Simulation summary

a-HfO₂ substrate with 6.7 OH per nm² after the Ru(DMBD)(CO)₃ precursor has reacted to give surface-bound Ru(DMBD)(CO)₂ and free CO, reaction Ru(dmbd)(CO)2* + H2 → Ru(dmbd)(CO)(H2)* + CO, supercell area 1.19 nm², p_gas = 10 Pa | transition-state theory on ωB97M-V//r²SCAN+rVV10 (remark: not checked against measurements; one patch of a glass that a learned potential made; the ligand could probably leave far faster unaided; the precursor's own reaction is doubtful; with estimated vibrations) | log10 of the net turnover frequency in s⁻¹ at 150 °C, neglecting competing reactions: -14.0 | log10 of the net turnover frequency in s⁻¹ at 250 °C, neglecting competing reactions: -10.5 | log10 of the net turnover frequency in s⁻¹ at 350 °C, neglecting competing reactions: -8.1 | log10 of the net turnover frequency in s⁻¹ at 450 °C, neglecting competing reactions: -6.3
bare (100) face of TiN, reaction C4H10N* → C4H9N + H* at a full inhibitor layer of butylamine (bound by BuNH2 → C4H10N* + ½ H2; 5.6 per nm²), 1.78 nm² supercell | RPBE//r²SCAN+rVV10 (remark: r2SCAN+rVV10 missed its lab check on layers' densities and losses) | energy barrier to reaction: 1.19 eV | energy of reaction to the adsorbed products: 1.07 eV | reaction energy to the separated products: 0.79 eV | E_des of the gaseous product: -0.28 eV